{"formula": "Nb₃Ge (111)/Bi₂Te₃ (0001) interface", "xc": "r2SCAN+rVV10", "shortest interfacial contact distance [Å]": 2.85, "interface dipole potential step ΔV [eV]": -0.585}
{"formula": "Rh(111) on TiO2(001) (anatase structure)", "xc": "r2SCAN+rVV10", "metal–substrate distance [Å]": 1.96}